the aqueous cleavage of the Si-O bond of SiF3-OSi(NH2)3 (a cluster model of silicon oxynitride) by HF2⁻, 3 further explicit waters, etchant at 1 mol/L, associative path by ωB97M-V/C-PCM//B3LYP-D4 (remark: this method missed its lab check) -> TS4 Gibbs energy ΔG referenced to the separate reactants at 25 °C (Si–O bond rupture) -13.3 kJ/mol, ΔG(INT4) vs. separated reactants (adduct, 25 °C) -27.0 kJ/mol, Gibbs energy of the fifth transition state relative to the separated reactants (Si-F forms, 25 °C) -9.7 kJ/mol, ΔG for forming the fifth intermediate, an adduct, from the separate reactants at 25 °C -65.2 kJ/mol, Gibbs energy of the sixth transition state relative to the separated reactants (4 H transfers, 25 °C) -9.6 kJ/mol, Gibbs free energy of intermediate 6 (adduct) relative to the separated reactants at 25 °C -36.9 kJ/mol
AlHI(ads) → AlH(ads) + I(ads) on the Cu(111) surface by optB88-vdW//rev-vdW-DF2 (remark: the same calculation in rev-vdW-DF2 missed its lab check; an adsorbate has partly split) -> reaction barrier measured from the adsorbed reactant 0.03 eV
gas-phase dissociative ionization e⁻ + Ru(CO)3(NMe3) → Ru(CO)3 + NMe3⁺ + 2 e⁻ by PBE0-D3(BJ)//ωB97X-D3(BJ) (remark: not checked against measurements) -> thermochemical threshold Eth(0 K) 9.13 eV
m-hafnium(IV) oxide, B interstitial, charge +2, spin 1/2, about C1 symmetry, nucleus: O with 1 B at 1.48 Å and 3 Hf at 2.20 to 2.26 Å, 1.48 Å from the atom with the most spin by r2SCAN on HSE06 geometries (remark: this charge is never the stable one) -> ¹⁷O quadrupole coupling constant -3.10 MHz, net spin within the atom's Voronoi cell 0.037 electrons
Ru(0001) slab with H adatoms in threefold fcc sites at full monolayer coverage, N atom (bonded to H, C and N) of intact adsorbed 1,2,4-triazole, coverage 0.99 per nm² by PBEsol ΔSCF on r2SCAN+rVV10 geometries (remark: not checked against measurements) -> core-level N 1s binding-energy shift (relative to N bonded to H, C and N in gaseous triazole, after adding the adsorbate-free surface's work function) -1.39 eV
gas-phase reaction HfCl4 + SiH(OSiH3)3 → HfHCl3 + SiCl(OSiH3)3, second reactant: a molecular model of a hydride; surface modeled: silica by transition-state theory with Eckart tunneling on PW6B95-D3(BJ)//ωB97X-D3(BJ) (remark: not checked against measurements; another of the model's groups binds in the highest saddle, which may lie too low) -> common logarithm of the high-pressure limiting rate coefficient in cm³ molecule⁻¹ s⁻¹ at 100 °C -23.6, common logarithm of the high-pressure limiting rate coefficient in cm³ molecule⁻¹ s⁻¹ at 200 °C -22.0, common logarithm of the high-pressure limiting rate coefficient in cm³ molecule⁻¹ s⁻¹ at 300 °C -20.9, common logarithm of the high-pressure limiting rate coefficient in cm³ molecule⁻¹ s⁻¹ at 400 °C -20.1
amorphous In-Ga-Zn oxide (In:Ga:Zn = 4:1:1), O atom (bonded to 2 In and 2 Zn; 3.40 Å from the defect) at an O vacancy (charge 0; the missing O was bonded to 3 In and 1 Ga; nearest metals Ga at 1.5 Å, In at 1.8 Å, In at 2.3 Å, In at 2.8 Å and In at 3.8 Å) by r²SCAN (remark: not checked against measurements; a learned potential made the glass; with the core hole its sign may differ) -> O 1s BE shift (initial state only) vs. mean O BE of the defect-free film 0.04 eV, initial-state ΔBE(O 1s) vs. the same atom without the defect -0.01 eV
SiFI adsorbed on the Si-terminated CoSi₂(111) surface by rev-vdW-DF2 -> net Bader charge of the adsorbate 0.06 e, Δφ on adsorption at 1.12 nm² per adsorbate 0.03 eV, largest harmonic frequency of the adsorbed species 813 cm-1
V_O defect in the interface region of a-SiO₂ on a-InGaZnO₄, interface model 2, 2.9 Å into the amorphous SiO2 from interface 1, at a site bonded to 2 Si by HSE06 (remark: one site in one model; a metastable level; the defect moves or rebonds away from this site; includes a wider rearrangement of the stack; the carrier is trapped on other atoms nearby; not converged with the cell's size; this method missed its lab check; includes rebonding) -> optical (vertical) transition level ε_opt(+1→0) with respect to the valence band maximum of amorphous InGaZnO₄ 2.98 eV, optical (vertical) transition level ε_opt(0→+1) with respect to the valence band maximum of amorphous InGaZnO₄ 0.72 eV, ΔQ = (Σ mi ΔR_i²)^½ between charge states +1 and 0 5.8 amu^½ Å
ferroelectric lithium metatantalate (R3c), substitutional Cl impurity at the O site by DD-RSH-CAM (remark: a further charge may be stable; this method missed its lab check) -> highest thermodynamically stable charge state 1 e, q_min (lowest stable charge state) 0.00 e
supported Cu_4 cluster on bare TiN(111), Ti-terminated, lowest form found, unreacted with the surface by PBEsol (remark: the same calculation in r2SCAN+rVV10 missed its lab check; the slab's magnetism may be an artefact) -> energy per atom above the bulk-metal reference 0.00 eV, Eb = (E_slab + n E_atom − E_cluster/slab)/n 4.08 eV, fragmentation energy into adsorbed clusters of 2 and 2 atoms 0.48 eV
amorphous InGaZnO₄ generated with a cooling rate of 3 K/ps, Zn atom (neighbours O at 1.96, 2.09 and 2.18 Å; H at 1.54 Å; nearest metal Ga at 3.07 Å; 1.54 Å from the defect) at interstitial H (charge -1; as H on metal; nearest metals Zn at 1.5 Å, Ga at 2.5 Å, Ga at 2.7 Å, In at 2.9 Å and Ga at 3.0 Å) by LAK on r2SCAN geometries (remark: such values missed their lab check; a learned potential made the glass; usually not the lowest form at this charge; includes a lasting rearrangement of the glass) -> zinc-67 quadrupolar coupling C_Q -36.5 MHz, electric field gradient asymmetry parameter 0.68
[Ru(C₂H₃N₃)(H₂O)₅]²⁺ in aqueous solution, octahedral, singlet, ligand bound by 1 ring N, protonated at ring N; ligand, in any protonation state: 1,2,4-triazole by ωB97M-V/SMD//B3LYP-D4 with no outer waters -> intrinsic atomic orbital (IAO) charge of the Ru atom 0.90 e, intrinsic atomic orbital charge on the 1,2,4-triazole ligand 0.30 e, average net charge per water ligand from IAO population analysis 0.16 e, most positive H atomic charge (IAO) 0.436 e
InGaZnO4 (R3m) with Si on 11.1% of the Ga sites (1.4×10²¹ cm⁻³), crystal with Ga and Zn in separate layers, periodic array of neutral dopants, at the undoped r2SCAN lattice, no spin-orbit coupling by HSE06 on r2SCAN geometries (remark: not checked against measurements) -> rms electron–impurity matrix element times supercell volume at momentum transfer 0.73 Å⁻¹, 1.51 eV from the band edge 18 eV Å³
Al(CH₃)₃I(ads) → Al(CH₃)₃(ads) + I(ads) on the Mo(110) surface by RPBE//rev-vdW-DF2 (remark: this method puts whole depositions too far uphill; an adsorbate has partly split; a pose with a barely broken bond is lower) -> energy of reaction with all species adsorbed separately -0.99 eV
the reaction SiBrI* → SiI* + Br* on Si-terminated TaSi2(10-12) by r2SCAN+rVV10//rev-vdW-DF2 (remark: not checked against measurements) -> energy of reaction with all species adsorbed separately -0.94 eV